Calculated properties

Formula  Space group  Functional  Closest interatomic contact involving lithium [Å]
LiSbS2  C2/c  DFT (PBEsol)  2.668